Crystal  Functional  Result
Sn(100)–quartz-type SiO2(0001) interface  r2SCAN+rVV10  interfacial distance 3.45 Å
GaS/BiITe bilayer  r2SCAN+rVV10  interlayer binding energy 11.7 meV/Å²; interlayer distance 3.60 Å; interface dipole potential step -0.0220 eV